| Compound | Space group | Case | Functional | Result |
|---|---|---|---|---|
| tetragonal RbMgAgTe2 | #119 | under uniaxial strain of +1% in the [001] direction, other dimensions fixed | mBEEF | strain energy 0.303 meV atom⁻¹; uniaxial stress σ (positive in tension) 0.333 GPa |
| tetragonal YTiPt | #129 | - | PET-OMat-S (machine-learned potential) | B0 98 GPa |
| cubic Ca2AlNbO6 | #225 | - | B1WC | calculated Eg 4.48 eV |
| KNa2AsS4 | I-42m | - | HSE06 | calculated Eg 3.23 eV |